Simulation summary

Calculations on a C atom (in C3H5O2; bonded to 3 H and C) of reacted EtCOOH (split into C3H5O2 (on Zr) and H (on O)) on hydroxylated monoclinic ZrO2(-111), with 4.5 bridging OH per nm² (coverage 0.75 per nm²) with PBEsol ΔSCF on r2SCAN+rVV10 geometries (remark: not checked against measurements; other products may be lower) yield a core-level C 1s binding-energy shift (relative to C bonded to 3 H and C in gaseous EtCOOH) of -1.42 eV.
With r2SCAN ΔSCF on r2SCAN+rVV10 geometries, we obtain for a C atom (bonded to 3 C and Ru; one of 2 alike) of intact adsorbed Ru(EtCp)2 on (2×2)-O/Ru(0001) (0.25 ML, hcp hollow) (adsorbate coverage of 0.99 per nm²) (remark: not checked against measurements; the hole is probably overscreened in this small cell) a core-level C 1s binding-energy shift (relative to C bonded to 3 C and Ru in gaseous Ru(EtCp)2, after adding the adsorbate-free surface's work function) of 0.00 eV and a final-state (screening) part of the C 1s shift (relative to C bonded to 3 C and Ru in gaseous Ru(EtCp)2, after adding the adsorbate-free surface's work function) of -1.40 eV.
Calculations on a C atom (in C5H8O2; bonded to 2 C and O) of reacted acetylacetone (enol) (turned into C6H11O2 (with CH3 from the slab, on Si)) on trimethylsilylated α-cristobalite SiO2(101) (2.4 OSiMe3/nm², 2.4 OH/nm²) (adsorbate coverage of 0.61 per nm²) with r2SCAN ΔSCF on r2SCAN+rVV10 geometries (remark: not checked against measurements; one of several forms of this termination; other products may be lower) yield a C 1s core-level shift relative to C bonded to O and 2 C in gas-phase Hacac (heavy-atom neighbors at 1.25, 1.43 and 1.50 Å) of -2.16 eV, an initial-state part of the C 1s shift (relative to C bonded to O and 2 C in gaseous Hacac, 1.25, 1.43 and 1.50 Å from its heavy neighbours) of -1.13 eV and a final-state (screening) part of the C 1s shift (relative to C bonded to O and 2 C in gaseous Hacac, 1.25, 1.43 and 1.50 Å from its heavy neighbours) of -1.03 eV.
With r2SCAN ΔSCF on r2SCAN+rVV10 geometries, we obtain for a C atom (in C5H4N; bonded to N and C, and to O of the surface) of reacted pyridine (split into C5H4N (on Ir and O) and H (on Ir)) on (2×2)-O_fcc/Ir(111) at θ_O = 0.25 (adsorbate coverage of 0.98 per nm²) (remark: not checked against measurements; other products may be lower) a core-level C 1s binding-energy shift (relative to C bonded to H, N and C in gaseous pyridine, after adding the adsorbate-free surface's work function) of 0.72 eV, an initial-state part of the C 1s shift (relative to C bonded to H, N and C in gaseous pyridine, after adding the adsorbate-free surface's work function) of 3.06 eV and a final-state (screening) part of the C 1s shift (relative to C bonded to H, N and C in gaseous pyridine, after adding the adsorbate-free surface's work function) of -2.34 eV.
With HSE06 ΔSCF on r2SCAN+rVV10 geometries, we obtain for a C atom (bonded to 3 H and Si; one of 3 alike) of intact adsorbed SiMe3(OEt) on monoclinic HfO2(-111) hydroxylated to 2.3 bridged and 2.3 terminal OH groups/nm² (adsorbate coverage of 0.76 per nm²) (remark: not checked against measurements) a core-level C 1s binding-energy shift (relative to C bonded to 3 H and Si in gaseous SiMe3(OEt)) of -0.53 eV.
With HSE06 ΔSCF on r2SCAN+rVV10 geometries, we obtain for a C atom (bonded to 3 H and Al; one of 2 alike) of intact adsorbed AlMe2(OiPr) on AlN(0001), with NH2 on three in four of the top Al atoms and NH3 on the rest (coverage 1.00 per nm²) (remark: not checked against measurements; the slab has an unscreened polarization field) a ΔEB(C 1s) relative to gaseous Me2AlOiPr (reference C bound to 3 H and Al) of -2.40 eV.
With PBEsol ΔSCF on r2SCAN+rVV10 geometries, we obtain for a C atom (bonded to 3 H and Ga; C-Ga 2.01 Å) of intact adsorbed GaMe3 on bare a-InGaZnO4 (adsorbate coverage of 0.86 per nm²) (remark: not checked against measurements; one small patch, and a learned potential made the glass; at best metastable, as a reacted form is lower) a C 1s core-level shift relative to C bonded to 3 H and Ga in gas-phase GaMe3 of -0.35 eV.
With r2SCAN ΔSCF on r2SCAN+rVV10 geometries, we obtain for a C atom (in C6H15O3Si; bonded to 2 H, O and C; one of 3 alike) of the adsorbed product of the step O-H* + Si(OEt)4 → O-Si(OEt)3* + EtOH on hydroxylated α-Al2O3(0001) slab carrying 15.3 bridging OH groups per square nanometer of surface (adsorbate coverage of 0.73 per nm²) (remark: not checked against measurements; the product may have lower forms) a core-level C 1s binding-energy shift (relative to C bonded to 2 H, O and C in gaseous Si(OEt)4) of -0.67 eV, an initial-state part of the C 1s shift (relative to C bonded to 2 H, O and C in gaseous Si(OEt)4) of 0.15 eV and a final-state (screening) part of the C 1s shift (relative to C bonded to 2 H, O and C in gaseous Si(OEt)4) of -0.82 eV.
Calculations on a C atom (in CH3; bonded to 3 H, and to Si of the surface) of reacted ZnMe2 (split into CH3Zn (on Co) and CH3 (on Si)) on clean CoSi2(111) with the surface stacking sequence Si/Co/Si (adsorbate coverage of 0.91 per nm²) with r2SCAN ΔSCF on r2SCAN+rVV10 geometries (remark: not checked against measurements; other products may be lower) yield a core-level C 1s binding-energy shift (relative to C bonded to 3 H and Zn in gaseous ZnMe2, after adding the adsorbate-free surface's work function) of -1.11 eV, an initial-state part of the C 1s shift (relative to C bonded to 3 H and Zn in gaseous ZnMe2, after adding the adsorbate-free surface's work function) of 1.32 eV and a final-state (screening) part of the C 1s shift (relative to C bonded to 3 H and Zn in gaseous ZnMe2, after adding the adsorbate-free surface's work function) of -2.43 eV.
With RPBE ΔSCF on r2SCAN+rVV10 geometries, we obtain for a C atom (in C4MoO4; bonded to O and Mo, and to 3 Rh of the surface) of reacted Mo(CO)6 (split into C4MoO4 (on Rh) and 2 × CO (on Rh)) on bare Rh(111) slab (adsorbate coverage of 1.01 per nm²) (remark: not checked against measurements; other products may be lower) a C 1s core-level shift (work function of the adsorbate-free surface added) with respect to C bound to O and Mo in gaseous molybdenum hexacarbonyl of -2.82 eV.
Calculations on a C atom (in C3H9Si; bonded to 3 H and Si, and to Si of the surface) of the adsorbed product of the step SiMe3(NMe2) → SiMe3* + NMe2* on β-Si3N4 (0001) surface without adsorbates (adsorbate coverage of 0.67 per nm²) with HSE06 ΔSCF on r2SCAN+rVV10 geometries (remark: not checked against measurements; the surface is metastable, as it has a lower form; the product may have lower forms) yield a C 1s binding energy shift vs. C bound to 3 H and Si in gas-phase DMATMS of 0.72 eV.
Calculations on a C atom (bonded to N and 3 C) of intact adsorbed tBuNH2 on pristine NiAl (110) facet (adsorbate coverage of 1.08 per nm²) with RPBE ΔSCF on r2SCAN+rVV10 geometries (remark: not checked against measurements; the hole is probably overscreened in this small cell) yield a core-level C 1s binding-energy shift (relative to C bonded to N and 3 C in gaseous tBuNH2, after adding the adsorbate-free surface's work function) of -0.10 eV.